formula & space group & case & theory & remark & result \\
\hline
Ag$_4$ZrO$_5$ & #12 & - & DFT (r2SCAN) & - & largest atom-resolved magnetic moment 0.42 μB; magnetic polarization J 0.00 T; abs(P(E$_F$)) 89 %; E(lowest non-FM order) − E(FM) -10 meV per magnetic atom \\
Ca8Cu2O9 & C2/m & - & DFT (r2SCAN) & - & crystal density 3.78 g/cm3; signed distance to the hull of all other phases (positive above) 53 meV atom⁻¹; cohesive energy E$_c$ 5.37 eV atom⁻¹ \\
gallium telluride (GaTe) & #166 & elements: metals & r2SCAN+rVV10 & - & lowest antisite pair formation energy 3.05 eV \\
Cu$_3$TaSeS$_3$ & #160 & - & hybrid DFT (HSE06) & - & calculated E$_g$ 2.77 eV \\
ThTaN$_3$ & #62 & - & hybrid DFT (HSE06) & - & calculated E$_g$ 1.53 eV \\
Cu$_5$O$_5$N(001) surface & #2 & - & r2SCAN+U+rVV10 & - & E$_{surf}$ 1.05 J m⁻² \\
Ba$_{23}$HgSb$_8$(BO$_3$)$_8$ & #156 & - & DFT (r2SCAN) & - & crystal density 5.04 g/cm3; signed distance to the hull of all other phases (positive above) 42 meV atom⁻¹; cohesive energy E$_c$ 5.36 eV atom⁻¹ \\
GaVSiO$_5$ & #62 & - & hybrid DFT (HSE06) & - & calculated smallest valence-to-conduction band separation at the same k-point 3.40 eV; crystal density 4.13 g/cm3; signed distance to the hull of all other phases (positive above) 13 meV atom⁻¹ \\
Ho$_5$Zr$_3$Ir$_2$Al$_2$ & #216 & - & DFT (r2SCAN) & 4f levels left out & calculated E$_g$ 0.00 eV \\
AlSiS$_3$ & #2 & - & optB86b-vdW & - & E$_f$ -0.79 eV atom⁻¹ \\
CsYTe$_2$(0001) surface & #194 & - & r2SCAN+rVV10 & about 3.2 eV more on a face of like energy & E$_{vac}$ − E$_{VBM}$ (semilocal DFT) 1.67 eV; semilocal EA 0.06 eV \\
disilicon carbide (Si$_2$C) & #138 & temperature: 300, carriers: holes, doping: 19 & r2SCAN's bands with HSE06's correction to the gap (without spin-orbit coupling) & - & calculated energy gap E$_g$ of the underlying band structure 1.69 eV \\
K$_3$BiO & #12 & - & r2SCAN+rVV10 & - & bulk modulus K 15 GPa \\
HgOS & #1 & - & r2SCAN+rVV10 & - & atomic volume 19.2 A^3/atom \\
YFe$_2$O$_5$ & #36 & - & r2SCAN+U & - & magnetization M 0.00 μB/atom \\
BaSO4 & I41/amd & (112) surface & DFT (r2SCAN) & - & E$_{surf}$ 0.42 J m⁻² \\
Zn3CoSe4 & Pmc21 & - & DFT (r2SCAN) & - & atomic volume 22.4 A^3/atom \\
PbBiCuO2Se & P4/nmm & - & r2SCAN+rVV10 & - & E$_f$ -0.93 eV atom⁻¹ \\
ScGa$_3$O$_6$ & #146 & - & PBE0 & - & optical dielectric constant 3.92; lowest optical phonon frequency ω$_{opt}$(Γ) 165 cm⁻¹; highest zone-centre phonon wavenumber with the longitudinal-optical (LO) correction 728 cm⁻¹ \\
niobium disilicide (NbSi$_2$) & #63 & (010)-oriented surface, slab: large & learned potential, on a structure that it relaxed and DFT didn't & - & MLIP adsorption energy of H (MLIP-relaxed structure, no DFT relaxation) -0.39 eV \\
LiGdHg$_{22}$Cd$_8$S$_{32}$ & #1 & - & r2SCAN+rVV10 & the magnetic order is undecided & magnetization M 0.11 μB/atom \\
Sr$_5$O$_4$Te & #63 & - & DFT (r2SCAN) & - & crystal density 4.78 g/cm3; signed distance to the hull of all other phases (positive above) 91 meV atom⁻¹; cohesive energy E$_c$ 4.96 eV atom⁻¹ \\
Cs2Rb2PdTe2Cl2 & Cmmm & (201) surface & r2SCAN+rVV10 & - & E$_{surf}$ 0.37 J m⁻² \\
Sr3ScAlN4 & Pnna & - & DFT (r2SCAN) & - & E$_f$ -1.19 eV atom⁻¹ \\